Simulation summary

According to r2SCAN+rVV10, the reaction Sc-O + H2O → Sc-OH + H-O of one molecule with one Sc-O bond in a-Sc2O3 (at one 2.31 Å bond picked as typical, with the attacked Sc bonded to 7 O, and the leaving O to 4 Sc at angles of 90°, 100° and 132° to the bond, before the molecule comes) (remark: a learned potential made the glass) has a partial charge of the attacked scandium from Bader analysis of 2.07 e and a partial charge (Bader) on the leaving O of -1.41 e.